Simulation summary

compound, symmetry, case, theory, volume [Å³ per atom]
V2Mo3, P4/mmm, -, SevenNet-l3i5 (machine-learned potential), 14.9
CrCu2, I4/mmm, -, HSE06, 13.6
Sn4HfS4Se6, P3m1, biaxially strained by +1% in the (0001) plane, r2SCAN+D3(BJ), 25.1
Ti2Ta2Nb2C3, C2/m, +0.75% biaxial strain in the (001) plane, r²SCAN, 13.8